Calculated properties

WC gives tetragonal LaVO4 [I41/amd] (remark: doubtful: it includes the strain energy of another functional's geometry) a ΔH$_f$ of -3.23 eV/atom.

PET-MAD-S 1.6 (machine-learned potential) predicts that HfTiV6 [P21/m] (2 + 2 superlattice) has a polycrystalline shear modulus in the Voigt-Reuss-Hill approximation of 24.39 GPa, a Young's modulus E in the Hill approximation of 68.32 GPa, a Hill-averaged Poisson ratio of 0.400, a v$_L$ (polycrystal) of 4.474 km/s, a polycrystalline transverse sound velocity of 1.823 km/s and a θ$_D$^el of 248.9 K.

RPA@r2SCAN predicts that rutile tungsten dioxide has a ΔH$_f$ of -1.90 eV/atom. Measurements on WO2 (monoclinic, P21/c) find a formation enthalpy of -589.5 kJ/mol (298 K).

PET-MAD-S 1.6 (machine-learned potential) predicts that Sr$_2$AlInBi$_4$ [#51] ((2,2) superlattice) has a bulk elastic modulus of 35 GPa.

rSCAN predicts that CdAlPd$_2$ [#225] (remark: doubtful: it includes the strain energy of another functional's geometry) has a ΔH$_f$ of -0.61 eV/atom.

HSE06 gives CaCuAuSn$_2$ [#10] ((1,1) superlattice) a computed band gap of 0.00 eV.

r2SCAN predicts that Hf2CoIrNi2Si6 [R3m] (2 + 2 superlattice) has a ΔH$_f$ of -0.56 eV/atom.

r2SCAN gives TaTiNb$_4$Mo$_6$ [#65] ((1,1) superlattice) an electronic density of states near the Fermi level (within about 0.4 eV) of 0.872 states/eV per atom.